First-principles data

Calculations on the gas-phase electron-impact dissociative ionization ScCl₂Br + e⁻ → Cl⁺ + ScClBr + 2e⁻ with B2GP-PLYP-D3(BJ)//ωB97X-D3(BJ) (remark: not checked against measurements) yield a thermochemical threshold energy at 0 K of 18.16 eV.
Calculations on the gas-phase DEA channel C₂H₅Cl + e⁻ → CH₂Cl⁻ + CH₃ (parent molecule: chloroethane) with CCSD(T)//ωB97X-D3(BJ) (remark: not checked against measurements) yield a thermochemical threshold energy at 0 K of 3.10 eV.
Calculations on the gas-phase dissociative ionization e⁻ + SiMe3(NHSiMe3) → SiMe2(NHSiMe3)⁺ + CH3 + 2 e⁻ with PBE0-D3(BJ)//ωB97X-D3(BJ) (remark: not checked against measurements) yield a thermochemical threshold energy at 0 K of 9.23 eV.
With B2GP-PLYP-D3(BJ)//ωB97X-D3(BJ), we obtain for the gas-phase dissociative electron attachment e⁻ + 1-C6H12 → CH2CHCH2CH2CH2⁻ + CH3 (parent molecule: 1-hexene) (remark: not checked against measurements) a thermochemical threshold energy at 0 K of 3.65 eV.